* cubic PtCr4W [F-43m]: r2SCAN mean atoms-in-molecules (AIM) charge on W 0.16 e, mean atoms-in-molecules (AIM) charge on Cr 0.28 e, mean atoms-in-molecules (AIM) charge on Pt -1.28 e